Computed values

- AgNi in Pm-3m: r2SCAN+rVV10 magnetization M 0.15 Bohr magnetons per atom
- Ir3Ni2 in C2/m: r²SCAN mean density of states in a window of roughly ±0.2 eV centred on EF 1.024 states/eV per atom
- CaZrHf2O7 in C2, +2% biaxial strain in the (001) plane: r2SCAN+rVV10 E_strain 6.903 meV atom⁻¹, half-trace of the in-plane stress tensor (compression negative) 3.568 GPa
- GaSiCN in P3m1: HSE06 calculated Eg^dir 4.173 eV